## GaBe2Si2N5 (P2_1, No. 4), hydrogen at an interstitial site (H_i)
r2SCAN meta-GGA results
H binding energy (one added atom): -3.28 eV
ΔV on adding one H atom: 2.4 Å3
Δμ_tot of the cell upon incorporation of a single H atom: 1 Bohr magnetons

## ZnPdLa (Pnma, No. 62), hydrogen at an interstitial site (H_i)
r2SCAN meta-GGA results
H binding energy (one added atom): 0.24 eV
ΔV on adding one H atom: 3.1 Å3
Δμ_tot of the cell upon incorporation of a single H atom: 0.00 Bohr magnetons

## Ir3Zr3SiP2 (Pnma, No. 62), hydrogen at an interstitial site (H_i)
r2SCAN meta-GGA results
H binding energy (one added atom): -0.09 eV

## hematite (Fe2O3), hydrogen at an interstitial site (H_i)
r²SCAN+U results
H binding energy (one added atom): -0.34 eV
ΔV on adding one H atom: 5.6 Å3
Δμ_tot of the cell upon incorporation of a single H atom: 1 Bohr magnetons

## Os3Zr3SiP2 (P-62m, No. 189), hydrogen at an interstitial site (H_i)
GGA-PBEsol results
H binding energy (one added atom): -0.44 eV
ΔV on adding one H atom: 2.0 Å3
Δμ_tot of the cell upon incorporation of a single H atom: 0.00 Bohr magnetons

## Ti16Sr15N32 (P4mm, No. 99), hydrogen at an interstitial site (H_i)
GGA-PBEsol results
H binding energy (one added atom): 1.93 eV
ΔV on adding one H atom: -2.9 Å3
Δμ_tot of the cell upon incorporation of a single H atom: 0.00 Bohr magnetons

## Zr13Lu3C14 (Pm-3m, No. 221), hydrogen at an interstitial site (H_i)
r2SCAN meta-GGA results
H binding energy (one added atom): 1.40 eV
ΔV on adding one H atom: -1.1 Å3
Δμ_tot of the cell upon incorporation of a single H atom: 0.00 Bohr magnetons

## BaTe4 (P2_1/c, No. 14), hydrogen at an interstitial site (H_i)
r2SCAN meta-GGA results
H binding energy (one added atom): -0.75 eV
ΔV on adding one H atom: 4.4 Å3
Δμ_tot of the cell upon incorporation of a single H atom: 0.21 Bohr magnetons

## Cr5MnMgTe8 (C2/m, No. 12), hydrogen at an interstitial site (H_i)
r2SCAN meta-GGA results
H binding energy (one added atom): -0.95 eV
ΔV on adding one H atom: 8.1 Å3
Δμ_tot of the cell upon incorporation of a single H atom: -1 Bohr magnetons

## Li4Hg29Mn2Se32 (Cmm2), interstitial H
r²SCAN+rVV10 results
remark: sensitive to the k-mesh
H binding energy (one added atom): -0.80 eV

## GaInRh2 (P4/mmm, No. 123), hydrogen at an interstitial site (H_i)
revTPSS results
remark: in a cell of 16 atoms
H binding energy (one added atom): -1.02 eV
ΔV on adding one H atom: 3.4 Å3

## Pd2RhCa3Sr3 (P-6, No. 174), hydrogen at an interstitial site (H_i)
r2SCAN meta-GGA results
H binding energy (one added atom): 0.61 eV
ΔV on adding one H atom: 4.2 Å3
Δμ_tot of the cell upon incorporation of a single H atom: 0.00 Bohr magnetons